Crystal	Symmetry	System	Theory	Remark	Result
α-Al2O3	R-3c	Cl on O's site next to Y on Al's site, charge +2, spin 1/2, about C1 symmetry, nucleus: Al with 5 O at 1.78 to 2.02 Å, 2.37 Å from the atom with the most spin	HSE06	-	quadrupole coupling eQVzz/h of ²⁷Al -8.16 MHz; field-gradient asymmetry η 0.89; net spin on the atom (in its Voronoi cell) -0.004 electrons; net s spin on the atom (in its PAW sphere) -0.002 electrons; net p spin on the atom (in its PAW sphere) -0.003 electrons
wurtzite AlN	P63mc	Li on Al's site, charge 0, spin 1, about Cs symmetry, nucleus: Al with 4 N at 1.87 to 1.91 Å, 1.91 Å from the atom with the most spin	DD-PBE0 on HSE06 geometries	-	quadrupole coupling eQVzz/h of ²⁷Al 6.17 MHz; net spin on the atom (in its Voronoi cell) 0.000 electrons
HfSiO4	I41/amd	Al on Si's site next to Ti on Hf's site, charge +2, spin 3/2, about C1 symmetry, nucleus: Al with 4 O at 1.69 to 1.81 Å, part of the defect, 1.81 Å from the atom with the most spin	HSE06	-	quadrupole coupling eQVzz/h of ²⁷Al -14.8 MHz; field-gradient asymmetry η 0.64; net spin on the atom (in its Voronoi cell) -0.006 electrons; net s spin on the atom (in its PAW sphere) -0.005 electrons; net p spin on the atom (in its PAW sphere) -0.009 electrons; net d spin on the atom (in its PAW sphere) 0.002 electrons
monoclinic HfO2	P21/c	Al on Hf's site next to W on Hf's site, charge -1, spin 1, about C1 symmetry, nucleus: Al with 6 O at 1.85 to 2.12 Å, part of the defect, 3.35 Å from the atom with the most spin	DD-PBE0 on HSE06 geometries	the sign means little, as η is near 1	quadrupole coupling eQVzz/h of ²⁷Al 2.52 MHz